DFT results

| compound | space group | system | method | remark | result |
|---|---|---|---|---|---|
| cubic Ni2Pd3B | No. 212 | - | DFT (r2SCAN) | the magnetic order is undecided | net moment 0.31 μB/atom |
| tetragonal Bi2NiSiS6 | No. 140 | - | r2SCAN+rVV10 | - | largest atomic moment 1.30 μB; magnetisation 0.00 T; size of the spin polarisation at Fermi level 0.00 %; lead of parallel spins over the best other order -98 meV per magnetic atom |
| trigonal Hf2VRu3 | No. 164 | (21-32) facet | DFT (r2SCAN) | - | work function 3.66 eV |
| Pd3SnO5 | Pmmm | - | r2SCAN+rVV10 | - | density 7.47 g/cm³; energy above competing phases 306 meV/atom; cohesive energy 4.20 eV/atom; states at Fermi level 0.29 per eV per atom |